Simulation summary

Calculations on PbI2 → PbI + I (gas phase) with PBE0-D3(BJ)//ωB97X-D3(BJ) (remark: not checked against measurements) yield a 0 K bond dissociation energy of 2.36 eV.

Calculations on the gas-phase dissociation HfF4(C2H4) → HfF4 + C2H4 with PBE0-D3(BJ)//ωB97X-D3(BJ) (remark: not checked against measurements) yield a 0 K bond dissociation energy of 0.32 eV.

Calculations on the gas-phase dissociation GeMe2F → GeMeF + CH3 with CCSD(T)//ωB97X-D3(BJ) (remark: not checked against measurements) yield a 0 K bond dissociation energy of 1.62 eV.

With r²SCAN-D4//ωB97X-D3(BJ), we obtain for the gas-phase dissociation Si(OEt)2 → Si(OEt) + OEt (remark: not checked against measurements; a structure keeps a stray imaginary mode) a 0 K bond dissociation energy of 4.49 eV.